Crystal & Symmetry & System & Functional & Remark & Result \\
\hline
4H-SiC & - & point defect Pt$_\text{Si}$, 4H, hexagonal silicon site, +2 charge state, defect density 1e20 cm⁻³, electron-phonon scattering neglected & HSE06 (partly with r2SCAN force constants) + T-matrix and Boltzmann transport & the same calculation in r2SCAN missed its lab check on dopants that give free carriers; the defect's scattering is probably a little low; from a small supercell, whose images affect the defect strongly & κ$_{lat}$ perpendicular to c at room temperature 147 W/(m K); κ$_L$ ∥ c at room temperature 129 W/(m K) \\
a-InGaZnO$_4$ at a low density of 5.24 g/cm³ & - & O atom (neighbours Ga at 1.85 Å (which has 4 O), Zn at 1.91 Å (3 O), Zn at 2.06 Å (4 O), Zn at 2.08 Å (3 O); 3.04 Å from the defect) at an O vacancy (charge 0; the missing O was bonded to 1 Ga and 3 Zn; nearest metals Ga at 1.6 Å, Zn at 1.7 Å, Zn at 2.5 Å, Zn at 2.6 Å and Zn at 3.7 Å), spectrum broadened by 1 eV, photon energies calibrated using the experimental ZnO peak & r2SCAN with half a core hole & such values missed their lab check; a learned potential made the glass & leading-edge position of the O K-edge XAS at σ$_{abs}$ = 0.25 Mb 532.33 eV; centroid energy of the O K-edge absorption spectrum between 528 and 548 eV 539.00 eV; location of the 1st of 4 maxima in the O K-edge absorption cross-section 533.2 eV; O K-edge XAS peak position (peak 2 of 4) 535.6 eV; energy position of peak 3 of 4 in the O K-edge absorption spectrum 537.3 eV; E$_{peak}$ (O K-edge XAS, peak 4 of 4) 543.7 eV \\
C–H bond scission of adsorbed CH to C* and H* on Ru(10$\bar{1}$5) & - & - & harmonic transition-state theory on optB88-vdW//rev-vdW-DF2 & the same calculation in rev-vdW-DF2 missed its lab check on barriers & lg(k$_{fwd}$/s⁻¹) at 200 °C 4.4; lg(k$_{fwd}$/s⁻¹) at 300 °C 6.0; lg(k$_{fwd}$/s⁻¹) at 400 °C 7.1; log10 of the backward rate constant in site⁻¹ s⁻¹ at 300 °C and unit coverages 5.3 \\
product-side complex along the gas-phase abstraction path from AlH(CH$_3$)$_2$ + NH$_2$ to AlH(CH$_2$)(CH$_3$) + NH$_3$ & - & doublet spin state & ωB97X-D3(BJ) & - & length of the C–H bond that is cleaved in the reaction 3.26 Å; C-H Mayer bond order (bond broken by the reaction) 0.00; N-H internuclear distance for the bond formed in going from reactants to products 1.02 Å; Mayer bond order of the N–H bond formed in the reaction 0.97 \\
bare TiN(100) slab & - & reaction [C4H3S]* + Ru(tmm)(CO)3 → [C4H3S]Ru(tmm)(CO)2* + CO (Ru(tmm)(CO)3 = tricarbonyl(trimethylenemethane)ruthenium) at a full inhibitor layer of thiophene (bound by thiophene → C4H3S* + ½ H2; 3.9 per nm²), 1.78 nm² slab cell, gas phase at 10 Pa & transition-state theory on optB88-vdW//r2SCAN+rVV10 & not checked against measurements; with estimated vibrations & activation energy for reaction out of the adsorbed state from the Arrhenius equation at 250 °C 1.78 eV; log10 of the surface reaction rate constant relative to the adsorbed state, k in s⁻¹, T = 250 °C -4.1; decadic logarithm of the reverse reaction rate constant, k in s⁻¹, at 250 °C 9.6; log10 of the reaction probability at 250 °C -15.0 \\
SiH$_2$I$_2$ adsorbed on the clean α-Al$_2$O$_3$(0001) surface & - & molecularly adsorbed at 0.73 per nm² & r2SCAN+rVV10 & at best metastable, as a reacted form is lower in r2SCAN+rVV10 & min. d(I–Al), adsorbate I to surface Al 2.90 Å; min. d(H–Al), adsorbate H to surface Al 1.78 Å; min. d(Si–O), adsorbate Si to surface O 1.69 Å; largest I-Si bond length change, adsorbed minus free molecule 0.187 Å; largest Si-H bond length change, adsorbed minus free molecule 0.168 Å \\
5-fold site on the GaF$_3$(01$\bar{1}$2) surface & - & reaction Ga* + 3 F* + NH3(g) → Ga vacancy + GaF3(NH3)(g) at a top Ga atom (originally bonded to 5 F), in-plane supercell area: 2.01 nm2 & RPBE//r2SCAN+rVV10 & not checked against measurements & ΔE$_{overall}$ per atom removed 0.98 eV \\
gas-phase dissociative electron attachment e⁻ + InMe(vinyl) → In(vinyl)⁻ + CH3 & - & - & B2GP-PLYP-D3(BJ)//ωB97X-D3(BJ) & not checked against measurements & thermochemical threshold at 0 K 0.76 eV \\
amorphous indium zinc oxide (In:Zn = 1:3) with self-trapped holes forming a peroxide defect of charge +2 & - & on atoms within a few Å of an O site at the top of the valence band, originally bonded to Zn at 1.96 Å, Zn at 2.03 Å, In at 2.17 Å, In at 2.18 Å & HISS & a learned potential made the glass; not checked against measurements, and a related check on crystals missed; a single hole may be bound too weakly; one site in one model; a lower form of another sort isn't counted & effective correlation energy U -0.75 eV \\
β-Si$_3$N$_4$ & - & Si$_\text{N}$–V$_\text{N}$, charge +1, spin 1/2, on the N site with 3 Si at a mean 1.73 Å and the N site with 3 Si at a mean 1.74 Å, about C1 symmetry, nucleus: N with 3 Si at 1.74 to 1.79 Å, 4.32 Å from the atom with the most spin & DFT-HSE06 & - & principal component of A(¹⁴N) with the smallest absolute value 18.5 MHz; ¹⁴N HFC principal value A$_{ii}$ (second largest in magnitude) 18.8 MHz; largest-magnitude principal component of the nitrogen-14 hyperfine interaction 25.0 MHz; part of the ¹⁴N hyperfine constant a$_{iso}$ due to core-electron spin polarization -1.51 MHz \\
ZrHfO$_4$ & Pc & Al$_\text{Hf}$–H$_\text{i}$, polar orthorhombic phase, alternating Hf and Zr (001) layers, charge state 0, C1 symmetry & RPBE at r2SCAN's lattice & - & length of the defect's H-O bond 0.987 Å; H···A distance (A = nearest acceptor faced by the defect H, here O) 1.799 Å; average Al–O bond length over 3 bonds to the defect Al 1.918 Å \\
amorphous Ga2O3 & - & O atom (bonded to 3 Ga; 2.91 Å from the defect) at interstitial H (charge -1; as a hydroxyl; nearest metals Ga at 2.4 Å, Ga at 2.5 Å, Ga at 2.5 Å, Ga at 2.6 Å and Ga at 2.9 Å) & DFT-r2SCAN & such values missed their lab check; a learned potential made the glass; metals trap two of the electrons, and in HSE06 such forms are almost never as stable as charge +1 & oxygen-17 quadrupolar coupling C_Q 6.48 MHz; electric field gradient asymmetry parameter 0.27 \\